Simulation summary

Within hybrid DFT (HSE06), TiNbRu<sub>4</sub>Rh<sub>2</sub>Al<sub>4</sub> (space group C2/m) is found to have a polycrystalline shear wave velocity of 3.832 km/s and an elastic Debye temperature θ<sub>D</sub> of 530.0 K.

Within SCAN, MgRuCoSi (space group F-43m) is found to have a mean atomic volume of 12.0 Å3/atom.

Within EV93, ordered InAl<sub>0.5</sub>Ga<sub>0.5</sub>Te<sub>3</sub> (space group P1) is found to have a harmonic average of the effective mass of holes over crystal directions of 0.305 mₑ.

CdPbF<sub>6</sub> (space group R-3) was studied in PET-MAD-S 1.6 (machine-learned potential), where its mean atomic volume equals 15.8 Å3/atom.

Within hybrid DFT (HSE06), B5N2P2As (space group I-4m2) is found to have a mean atomic volume of 9.5 Å3/atom.

Within HISS, LuTiGe (space group P4/nmm) is found to have a mean atomic volume of 19.9 Å3/atom.

Ni<sub>5</sub>GeAl (space group P4/mmm) was studied in TM, where its ΔE<sub>f</sub> equals -0.19 eV per atom.

Within hybrid DFT (HSE06), ScZn2Ga (space group P4/mmm) is found to have a computed band gap E<sub>g</sub> of 0.00 eV.

Within DFT (PBEsol), YbPdAu<sub>4</sub> (space group F-43m) is found to have an isotropic aggregate V<sub>P</sub> of 3.550 km/s, a polycrystalline shear wave velocity of 1.734 km/s and an elastic Debye temperature θ<sub>D</sub> of 218.7 K.

Ca<sub>2</sub>ZnO<sub>3</sub> (space group Pnma) was studied in DFT (r2SCAN), where its mean atomic volume equals 12.5 Å3/atom.

TiTa<sub>2</sub>Al<sub>4</sub> (space group I4/mmm) was studied in DFT (PBEsol) (remark: doubtful: the average over energy may be far from the value at the Fermi level itself, and can even change the other way), where its DOS near E<sub>F</sub> (about ±0.2 eV) equals 0.395 states/eV per atom.

Experiment gives Mg0.5Zn0.5O (alloy) a band gap of 4.5 eV (film, metastable solid solution). ordered Mg<sub>0.5</sub>Zn<sub>0.5</sub>O (space group P-4m2) (ε<sub>biax</sub> = -4.5% in the (001) plane, all other strains zero) was studied in hybrid DFT (HSE06), where its computed band gap E<sub>g</sub> equals 3.67 eV.

NiAs-type NbS (space group P63/mmc) (-1% uniaxial strain along [1-100]) was studied in DFT (r2SCAN) (remark: without LO-TO splitting), where its maximum zone-center phonon frequency (no LO-TO splitting) equals 380 cm-1.

SrGa<sub>2</sub>Se<sub>2</sub>Te<sub>2</sub> (space group Cccm) was studied in HISS, where its electron effective mass equals 0.33 mₑ.

Within DFT (PBEsol), YScGa<sub>2</sub> (space group Amm2) is found to have a ΔE<sub>f</sub> of -0.65 eV per atom.

ordered In<sub>0.75</sub>Ga<sub>0.25</sub>Sb<sub>0.25</sub>P<sub>0.25</sub>As<sub>0.5</sub> (space group Cm) was studied in DFT (PBEsol), where its lowest zone-center optical phonon frequency (negative if imaginary) equals 34.06 cm-1.

Within r2SCAN+rVV10, PtSnSeS2 (space group C2/m) is found to have a lowest zone-center optical phonon frequency (negative if imaginary) of 29.49 cm-1.

Within M08-HX, 2H-Si<sub>0.5</sub>Ge<sub>0.5</sub> (biaxial ε<sub>∥</sub> = +1.2%, (0001) plane) is found to have a computed minimum direct band gap of 3.194 eV.

H4PbNCl3 (space group R3) was studied in DFT (r2SCAN), where its lowest zone-center optical phonon frequency (negative if imaginary) equals 59.68 cm-1, its ε<sub>∞</sub> (isotropic average) equals 3.275, its direction-averaged n(0) equals 1.810 and its optical birefringence (extraordinary minus ordinary) equals 0.075.

Within DFT (LDA), SnC (space group Imm2) (remark: without LO-TO splitting) is found to have a maximum zone-center phonon frequency (no LO-TO splitting) of 1040 cm-1.

D019 Ni<sub>3</sub>Sn was studied in MS0, where its DOS near E<sub>F</sub> (about ±0.2 eV) equals 0.637 states/eV per atom.

Rb<sub>2</sub>KCl<sub>3</sub> (space group P-3m1) was studied in WC, where its computed band gap E<sub>g</sub> equals 5.02 eV.

SbScS<sub>2</sub>Te (space group Cm) was studied in rVV10, where its electron effective mass equals 0.81 mₑ.

Within DFT (r2SCAN), AuCuGa4 (space group P4/mmm) is found to have a phonon-limited in-plane resistivity ρ<sub>ab</sub> at room temperature of 9.861 μΩ·cm, a 300 K lattice-scattering resistivity along c of 13.05 μΩ·cm, a λ<sub>e</sub>-ph of 0.530 and an electron mean free path λ (300 K) of 10.89 nm.

GeS<sub>2</sub> (space group Pna2<sub>1</sub>) (at the lattice parameters of SiS<sub>2</sub>) was studied in hybrid DFT (HSE06), where its computed minimum direct band gap equals 3.508 eV.

In experiments on C (Fd-3m), the smallest direct gap is 7.12 eV (diamond, natural diamond, onset of direct absorption, optical absorption). cubic diamond (C) was studied in DFT (r2SCAN), where its computed minimum direct band gap equals 5.843 eV.

Ca<sub>2</sub>ScTaO<sub>6</sub> (space group P4/mmm) was studied in SOGGA, where its ΔE<sub>f</sub> equals -3.08 eV per atom.

Within r2SCAN+D3(BJ), K<sub>3</sub>AuO<sub>2</sub> (space group Ibam) is found to have a mean atomic volume of 19.9 Å3/atom.

Within DFT (r2SCAN), ordered Si<sub>0.5</sub>Ge<sub>0.5</sub>O<sub>2</sub> (space group I4<sub>1</sub>md) is found to have a lowest zone-center optical phonon frequency (negative if imaginary) of 199.3 cm-1, a direction-averaged lattice contribution to the thermal conductivity at room temperature of 32.96 W/(m·K), a lattice thermal conductivity κ<sub>⊥</sub> (normal to c) at room temperature of 29.16 W/(m·K), a lattice thermal conductivity in the c direction at room temperature of 40.56 W/(m·K) and a Tr(κ<sub>L</sub>)/3 at room temperature with zero isotopic mass variance of 34.20 W/(m·K).

Within DD-r2SCANH, YAlO<sub>3</sub> (space group Imma) is found to have a computed band gap E<sub>g</sub> of 7.21 eV.

Within DFT (r2SCAN), Sc<sub>2</sub>NbSi<sub>2</sub> (space group P4/mbm) is found to have a ΔE<sub>f</sub> of -0.72 eV per atom.

CuNi2Si (space group I4/mcm) (on the lattice of PtNi2Si) was studied in SCAN, where its DOS near E<sub>F</sub> (about ±0.4 eV) equals 0.547 states/eV per atom.